First-principles data

With DFT-PBEsol, we obtain for OsGe2 (space group C2/m) a formation energy per atom of -0.13 eV atom⁻¹.
Experimentally, Ti2O3 (R-3c) has a bulk modulus of 206.44 GPa (α-Al2O3 type, 296 K, isothermal, Hill average of single-crystal constants, ultrasonic pulse). With SCAN, we obtain for corundum-type Ti2O3 (space group R-3c) a bulk modulus B of 234 GPa.
In the lab, InP (F-43m) shows an electronic permittivity of 9.61 (cubic). With DFT-PBE, we obtain for zinc-blende InP (space group F$\bar{4}$3m) a high-frequency relative permittivity of 11.9.
Measurements on Sb5O7I (P21/c) find an optical gap of 3.3 eV (2MC, single crystal, 298 K, optical absorption edge). With DFT-HSE06, we obtain for Sb$_{5}$O$_{7}$I (space group P2$_{1}$/c) (lattice parameters and atomic positions from r2SCAN+rVV10) a theoretical E$_{g}$ of 3.56 eV.